DFT results

PBE+D3(BJ) gives a neutral vacant As site (Va_{As}) (next to 1 Al and 3 In) in AlGaIn3As5 (space group Cm) (30-atom cell) (remark: doubtful) a net μ_spin per cell of 0.054 μ_B and a maximum spin magnetic moment on a single atom of 0.005 μ_B. DFT-r2SCAN predicts that a neutral vacant O site (Va_{O}) (next to 2 Mg and 2 Zn) in ordered Mg0.25Zn0.75O (space group Pmm2) (32-atom cell, from the pure elements) has a ΔEf of 5.21 eV. DFT-PBE predicts that the (0 1 0) surface plane of NiFeB2 (space group Pmn21) (5.2 Å film) (remark: doubtful) has a γ_surf of 2.37 J/m². DFT-r2SCAN predicts that C on the As site (C_{As}) (site 2 of 5) in In6PAs5 (space group P3m1) (1 in 20) has a substitutional energy of 3.49 eV. DFT-r2SCAN gives a neutral vacant Zn site (Va_{Zn}) in ZnMnS2 (space group Cm) (32-atom cell) (remark: doubtful) a net μ_spin per cell of 0.242 μ_B and a maximum spin magnetic moment on a single atom of 4.096 μ_B. Measurements on ZrO2 (P42/nmc) find a = 5.11 Å (tetragonal, face-centred fluorite-type cell) and a density of 6.1 g/cm³ (tetragonal, theoretical density). DFT (LDA) gives t-ZrO2 a lattice parameter a of 3.563 Å, a unit-cell parameter c of 5.114 Å, a crystal density of 6.304 g/cm^3, an average nearest-neighbor distance of 2.075 Å and a shortest interatomic distance d_min of 2.075 Å. PET-MAD-S 1.6 (machine-learned potential) gives the (100) surface of TiNiSi2 (space group Pmn21) (7.6 Å film) a γ_surf of 1.62 J/m². In the lab, the (100) surface of Sn (I41/amd) shows a work function of 4.4 eV ((100) face). PBE+SOC predicts that the (1 0 0) surface plane of beta-Sn (11.6 Å film) has a vacuum work function of 3.93 eV. Experimentally, NbC (Fm-3m) has a mean surface energy of 2.35 J/m². DFT-PBEsol predicts that the (0 0 1) surface plane of rock-salt NbC (11.1 Å film) has a γ_surf of 1.70 J/m². As measured, HfO2 (phase not stated) has an electron affinity of 2.5 eV. TPSS gives the (0 0 1) surface plane of m-HfO2 (7.8 Å film) an EA of 2.66 eV. As measured, Se (P3121) has a band gap of 1.85 eV (300 K). DFT-r2SCAN gives Se (space group C2) a computed band gap of 0.62 eV. RPBE predicts that NbV2BC2 (space group P3m1) has a D(E) averaged from about 0.4 eV below to about 0.4 eV above EF of 0.521 states/eV per atom and a ΔE_mix vs. P-3m1 V2NbC3 and P-3m1 V2NbB3 of 17.67 meV atom⁻¹.